[r²SCAN, against HSE06's band edges] Cu2HgSiTe2S2 (space group No. 5), Be interstitial: defect's donor level, below the conduction-band bottom = 0.33 eV, defect's deepest level, from the nearer band edge = 0.33 eV
[r²SCAN, against HSE06's band edges] SiN2 (space group No. 205), O atom occupying a N lattice site: defect's donor level, below the conduction-band bottom = 5.02 eV, depth of O's deepest level = 2.59 eV, defect's acceptor level, above the valence-band top = 2.59 eV